Calculated properties

amorphous InGaZnO4 (cooled at 3 K/ps), O atom (bonded to 2 In and 2 Ga; 2.99 Å from the defect) at an O vacancy (charge +2; the missing O was bonded to 3 In; nearest metals In at 2.3 Å, In at 2.6 Å, In at 2.7 Å, Ga at 2.8 Å and Ga at 3.1 Å) by LAK on r²SCAN geometries (remark: such values missed their lab check; a learned potential made the glass) => NQCC C_Q for ¹⁷O 4.63 MHz